First-principles data

- HfAu<sub>3</sub> (Pmmn): rVV10 formation energy -0.46 eV per atom
- spinel mercury chromium selenide: r2SCAN0 magnetic moment 0.86 Bohr magnetons per atom; vs lab value: saturation moment per atom 0.806 μB (spinel)